{"formula": "VInAsF6", "sg": "P3", "xc": "r²SCAN", "remark": "without LO-TO splitting", "highest phonon wavenumber at q = 0 (without LO–TO splitting) [cm-1]": 569}
{"formula": "V3Ru2Ir", "sg": "C2/m", "case": "on the lattice of V3Co2Ir", "xc": "GGA-PBEsol", "remark": "without LO-TO splitting", "highest phonon wavenumber at q = 0 (without LO–TO splitting) [cm-1]": 319}
{"formula": "K2NaNbSe4", "sg": "I-42m, no. 121", "xc": "AM05", "remark": "without LO-TO splitting", "highest phonon wavenumber at q = 0 (without LO–TO splitting) [cm-1]": 305}
{"formula": "Nb2O5", "sg": "C2/m", "experiment": "highest zone-centre phonon 995 cm⁻¹ (N, 298 K)", "xc": "SOGGA11", "remark": "doubtful: it relaxed to a cell whose proportions differ from the given one's by over 8%; without LO-TO splitting", "highest phonon wavenumber at q = 0 (without LO–TO splitting) [cm-1]": 943}
{"formula": "BaPt", "sg": "P6_3/mmc, no. 194", "xc": "HSE", "remark": "without LO-TO splitting", "highest phonon wavenumber at q = 0 (without LO–TO splitting) [cm-1]": 138}
{"formula": "AgTlGeH6", "sg": "P312, no. 149", "xc": "SevenNet-l3i5 (machine-learned potential)", "remark": "without LO-TO splitting", "highest phonon wavenumber at q = 0 (without LO–TO splitting) [cm-1]": 1189}
{"formula": "Na2LiPO4", "sg": "I-42m, no. 121", "xc": "MACE-MPA-0 (machine-learned potential)", "remark": "without LO-TO splitting", "highest phonon wavenumber at q = 0 (without LO–TO splitting) [cm-1]": 944}
{"formula": "Ti2Ir", "sg": "I4/mcm, no. 140", "xc": "PET-MAD-S 1.6 (machine-learned potential)", "remark": "without LO-TO splitting", "highest phonon wavenumber at q = 0 (without LO–TO splitting) [cm-1]": 267}
{"formula": "EuIr3B2", "sg": "P6/mmm, no. 191", "xc": "PET-OMat-S (machine-learned potential)", "remark": "without LO-TO splitting", "highest phonon wavenumber at q = 0 (without LO–TO splitting) [cm-1]": 614}
{"formula": "NbVFe", "sg": "Imma, no. 74", "case": "same cell size and shape as NbMnFe", "xc": "GGA-PBEsol", "remark": "without LO-TO splitting", "highest phonon wavenumber at q = 0 (without LO–TO splitting) [cm-1]": 428}
{"formula": "SrAgPO4", "sg": "I-4", "xc": "GGA-PBEsol", "remark": "without LO-TO splitting", "highest phonon wavenumber at q = 0 (without LO–TO splitting) [cm-1]": 985}
{"formula": "CaSc2HfO6", "sg": "R-3", "xc": "GGA-PBEsol", "remark": "without LO-TO splitting", "highest phonon wavenumber at q = 0 (without LO–TO splitting) [cm-1]": 633}